HSE predicts that an interstitial O defect in the near-interface region of an amorphous Al₂O₃/bixbyite In₂O₃(001) stack (0.0 Å into the amorphous Al2O3 from interface 2, bonded to 2 Al + 1 O at charge +2, bonded to 4 In at charge -2, Fermi level at the VBM of bixbyite In2O3, against O2 molecules) (remark: one site in one model; the defect moves or rebonds away from this site; not checked against measurements) has an E_form(q = -2) of 6.58 eV.

DD-PBE0 on HSE06 geometries gives substitutional Sr on the Al site in AlN (charge +2, spin 3/2, about Cs symmetry, nucleus: Al with 4 N at 1.85 to 1.92 Å, 1.92 Å from the atom with the most spin, mean of 2 alike) (remark: the ground state is unsure; the isotropic part lacks core polarization) an isotropic ²⁷Al HFCC of -8.64 MHz and a ²⁷Al anisotropic hyperfine constant b (A∥ = a + 2b) of 0.22 MHz.

r2SCAN+rVV10//rev-vdW-DF2 gives the reaction TaCpN* → Ta(Cp)* + N* on N-terminated ε-TaN(10-11) (remark: this method puts whole depositions too far uphill) a reaction energy at infinite separation of the adsorbed species of 0.70 eV.

RPBE on r2SCAN+rVV10 geometries gives a shorted capacitor of polar (Pca21) Hf0.5Zr0.5O2 (001) between RuAl(110) electrodes (8 cation planes thick, ordered alloy, CsCl-type RuAl strained to fit the film, abrupt single-domain model, polarization counted from cubic fluorite, with 1 O added for each outermost cation at its top interface, polarized away from the top interface) (remark: not checked against measurements; an electrode reconstructed; includes any change in the interface's reconstruction) an excess-oxygen formation energy at the initially stoichiometric interface (uncorrected, chemical potential set by O₂ at 0 K) of -2.72 eV per O added.

G0W0@ωB97X-D3(BJ)//ωB97X-D3(BJ) gives gaseous MoCl3(NCMe)2 (name: bis(acetonitrile)trichloromolybdenum) (remark: not checked against measurements) a vertical ionization energy from occupied level 13 (counted from the HOMO, degenerate levels as one) of 12.2 eV, a vertical ionization energy from occupied level 14 (counted from the HOMO, degenerate levels as one) of 13.8 eV, a vertical ionization energy from occupied level 15 (counted from the HOMO, degenerate levels as one) of 15.5 eV, a vertical ionization energy from occupied level 16 (counted from the HOMO, degenerate levels as one) of 16.7 eV, a vertical ionization energy from occupied level 17 (counted from the HOMO, degenerate levels as one) of 16.9 eV and a vertical ionization energy from occupied level 18 (counted from the HOMO, degenerate levels as one) of 18.4 eV.

DD-RSH-CAM gives substitutional P on the Se site in ZnMgSe₂ in P4̄m2, #115 (atomically ordered alloy) a P–Zn nearest-neighbour bond length for charge 0 of 2.36 angstrom and a displacement of P from the lattice site in charge state 0 of 0.14 angstrom.

transition-state theory with Eckart tunneling on PW6B95-D3(BJ)//ωB97X-D3(BJ) predicts that the silylation Ru(CH₂CHCH₂)₂(cod) + Si₂H₆ = Ru(CH₂CHCH₂)(SiH₃)(cod) + SiH₃CH₂CHCH₂, gas phase (cod: 1,5-cyclooctadiene) (remark: not checked against measurements; part of the path wasn't followed, so the barrier may be higher; a far lower saddle may exist; another path may be far faster) has a log10 rate constant (cm3 molecule-1 s-1, 100 °C, high-P limit) of -29.6, a log10 rate constant (cm3 molecule-1 s-1, 200 °C, high-P limit) of -26.3, a log10 rate constant (cm3 molecule-1 s-1, 300 °C, high-P limit) of -24.2 and a log10 rate constant (cm3 molecule-1 s-1, 400 °C, high-P limit) of -22.6.

rev-vdW-DF2 gives the band of the skeletal bend at C bonded to three C and Ru (the lower in wavenumber of 2 such; one mode per cell) at the reacting site after the step Ru(dmbd)(CO)3 → Ru(dmbd)(CO)2* + CO (dmbd = 2,3-dimethylbutadiene) on hydroxylated alpha-Al₂O₃ (0001) carrying 15.3 × 10¹⁴ bridging OH/cm² (supercell cross-section 1.4 nm²) (remark: such values missed their lab check in r2SCAN+rVV10; the product may have lower forms) a harmonic frequency of 439 cm⁻¹.

transition-state theory on r2SCAN+rVV10 predicts that the etch step NF3(g) → F (on 1 Ti) + F (on 2 Ti) + NF (on 1 O), which frees NOF, with the surface's Ti-O and Ti-O parted (NF3 breaking its N-F bond) on clean anatase TiO₂ (101) slab (1.16 nm^2 surface supercell) (remark: not checked against measurements) has a common logarithm of the reaction frequency per free site in s⁻¹ at 25 °C, gas supplied at 1 Torr of -2.0, a common logarithm of the reaction frequency per free site in s⁻¹ at 250 °C, gas supplied at 1 Torr of -0.4, a common logarithm of the reaction frequency per free site in s⁻¹ at 600 °C, gas supplied at 1 Torr of 0.6, a log10 k_ads→TS (s⁻¹) at 25 °C, adsorbed state as reactant of 2.4, a log10 k_ads→TS (s⁻¹) at 250 °C, adsorbed state as reactant of 6.6 and a log10 k_ads→TS (s⁻¹) at 600 °C, adsorbed state as reactant of 9.0.

rev-vdW-DF2 gives atomic Cl adsorbed on Ni-terminated δ-Ni2Si(100) (axes b < a < c) precovered with 22.9 Ni per nm² (cell cross-section 1.05 nm^2) a sum of net atomic Bader charges over the adsorbate of -0.47 e, a work function change upon adsorption, ΔΦ of 0.26 eV and a top harmonic vibrational frequency of the adsorbed species of 266 cm⁻¹.

r2SCAN+rVV10 gives one Sr atom on suspended single-layer h-BN with a 21.8° tilt GB made of 5-7 rings, N-N bonded (remark: not checked against measurements) an energy barrier for penetration through the sheet from above, measured from the landing site of 4.59 eV and a ΔE‡ for upward passage through the sheet, relative to the landing site on the lower face of 5.33 eV.

LAK on r2SCAN geometries gives As-doped ZnSe (F-43m, 6.9×10²⁰ cm⁻³, 3.12% of Se sites substituted) (periodic dopants in the neutral charge state, lattice vectors of the r2SCAN-relaxed undoped host, spin-orbit effects omitted) (remark: the same calculation in HSE06 missed its lab check) a theoretical band gap change of the undoped host at the same hole concentration in a jellium background of 0.013 eV, a blue shift of the absorption edge of the undoped host at the same hole concentration in jellium of 0.282 eV, a conductivity effective mass of the undoped host with an equal hole concentration in jellium of 0.721 m_e and a bare plasma energy of the undoped host with the same number of holes in jellium of 1.15 eV.